Computed values

compound, space group, case, functional, result
NbMoS₃Se, P3m1, -, LDA, DOS near E_F (about ±0.2 eV) 0.456 states/eV per atom
Mo2GaC MAX phase, P63/mmc, +1.2% biaxial strain in the (0001) plane, LDA, DOS near E_F (about ±0.2 eV) 0.583 states/eV per atom
Li2Ag4ZnPb, R-3m, -2.4% biaxial strain in the (0001) plane, RPBE+D3+SOC, DOS near E_F (about ±0.2 eV) 0.282 states/eV per atom
ZrTi₂N₃, P3̄m1, -, PBE, DOS near E_F (about ±0.2 eV) 0.382 states/eV per atom
PtPdNi₂Si₄, Pm, "+2.25% uniaxial strain along [010], other dimensions held", r²SCAN, DOS near E_F (about ±0.2 eV) 0.224 states/eV per atom
V₃Cr₃Ga₂, Pmm2, +2.25% shear strain between [001] and [010], PBE, DOS near E_F (about ±0.2 eV) 1.027 states/eV per atom; strain energy 1.353 meV atom⁻¹; shear stress component 1.535 GPa
OsCo, Pm3̄m, -, SCAN, DOS near E_F (about ±0.2 eV) 0.765 states/eV per atom; avg. Fermi velocity v_F 5.845 10⁵ m/s; spin polarisation near the Fermi level -16.50 %; maximum atom-resolved spin moment 1.715 μ_B
PdNi, P-3m1, -, TPSS, DOS near E_F (about ±0.2 eV) 1.800 states/eV per atom; avg. Fermi velocity v_F 2.181 10⁵ m/s; spin polarisation near the Fermi level -73.55 %; maximum atom-resolved spin moment 0.792 μ_B